| crystal | space group | functional | net spin moment [Bohr magnetons per atom] |
|---|---|---|---|
| Pt₃AgSn₆ | I4/mmm | r²SCAN | 0.00 |
| ordered ScHf₀.₇₅Zr₀.₂₅Fe₄ | Cmm2 | r²SCAN | 1.16 |
| LiCu₅Nb₂S₈ | I4̄m2 | r²SCAN | 0.00 |
| scandium orthoaluminate | P6₃/mmc | r²SCAN | 0.00 |
| Sc2Cr3O12 | Pbcn | r2SCAN+rVV10 | 0.00 |
| CaScBO4 | Pnma | r²SCAN | 0.00 |
| Cu₂ZnGeO₄ | I4̄2d | HSE | 0.00 |
| Zn₂SI₂ | P3m1 | r2SCAN+rVV10 | 0.00 |
| CsCu₂PaSe₄ | P2/m | r²SCAN | 0.00 |
| Zr₂B₂C | R3̄m | r²SCAN | 0.00 |
| Ca₃Cd₈ | Immm | r²SCAN | 0.00 |
| TaMo2B2 | P4/mbm | r2SCAN+rVV10 | 0.00 |